DFT results

Calculations on the (001) surface of Sr4Pd5P5 (Cmcm) (ending in Sr3Pd (out of Sr4Pd) over Pd4P5) with r2SCAN yield an electron work function of 2.8 eV. Calculations on a (11-20)-oriented surface of delafossite CuSmO2 (top layer CuSmO2, then CuSmO2, from the bulk band edges) with HSE06 (remark: 4f levels left out) yield an electron affinity χ of 1.0 eV. Calculations on a zinc interstitial defect (Zn_{i}) in alpha-quartz SiO2 (P3_221) with DD-RSH-CAM (remark: further charges may be stable) yield a zero-phonon energy for hole capture at a centre of charge +1 of 6.81 eV, a reorganization energy for hole capture by the q = +1 defect of 2.18 eV, an E_em (radiative h⁺ capture, initial charge +1) of 4.63 eV and an emission linewidth at room temperature for hole capture by the +1 charge state of 0.96 eV. With r2SCAN, we obtain for a (101)-oriented surface of In2Ti6N (P4/mmm) (top layer a half-occupied layer of Ti, then TiIn) an E_surf of 2.1 J m⁻². Calculations on a (10-1)-oriented surface of Pb2HF10P (P-1) (top layer 2 F, then F, from the bulk band edges) with r²SCAN+rVV10 yield an electron affinity χ of 2.4 eV. With r²SCAN with HSE06 band edges, we obtain for O on As's site in Zn2Si2AsP3 (C2) an emission linewidth at room temperature for hole capture by the -1 charge state of 0.46 eV. Calculations on Hf on Zr's site next to N on O's site in monoclinic ZrO2 (P21/c) with HSE06 yield an ε(4+/2+) − E_v of 1.47 eV, an E_c − ε(4+/2+) of 3.74 eV, an ε(2+/-) − E_v of 1.82 eV and an E_c − ε(2+/-) of 3.38 eV. With r2SCAN, we obtain for the (40-1) surface of La3Ag4Si2 (C2/m) (ending in Ag over AgSi) an isotropic part of the surface stress tensor (positive for tension) of 0.7 N/m. Calculations on scandium substituting for germanium (Sc_{Ge}) in rhombohedral GeTe with HSE06 (remark: further charges may be stable) yield an ε(+/0) − E_v of 0.73 eV and an E_c − ε(+/0) of 0.00 eV. Calculations on a substitutionally disordered alloy of SrNb0.25Ge0.75O3 (Pm-3m) with r2SCAN yield a mean nearest-neighbour Nb–O distance of 1.98 Å and a mean nearest-neighbour Ge–O distance of 1.96 Å. With r²SCAN+rVV10, we obtain for a (001)-oriented surface of UO5Se (P2_1/m) (top layer Se, then 2 O, from the bulk band edges) an IP of 7.3 eV. With r2SCAN, we obtain for a substitutionally disordered alloy of CaMo0.25Se0.75O4 (I4_1/a) a mean nearest-neighbour Mo–O distance of 1.77 Å and a mean nearest-neighbour Se–O distance of 1.65 Å.